rhombohedral In2SSe2 (R3m, No. 160) / HSE06+D3(BJ) / calculated electronic band gap: 0.86 eV
monoclinic InTlCl6 (C2, No. 5), ε_biax = -3.6% in the (001) plane / mBEEF / electron effective mass m*: 1.10 m_e